| crystal | system | functional | remark | distance between Cl and its nearest B neighbour [angstrom] | distance between Cl and its nearest As neighbour [angstrom] | distance between Cl and its 2nd closest neighboring B atom [angstrom] | distance between Cl and its 2nd closest neighboring As atom [angstrom] |
|---|---|---|---|---|---|---|---|
| zincblende BAs | interstitial chlorine (Clᵢ), net charge +1 e | DFT-PBEsol | from a small supercell, whose images affect the defect strongly | 1.76 | 2.11 | 2.45 | 2.49 |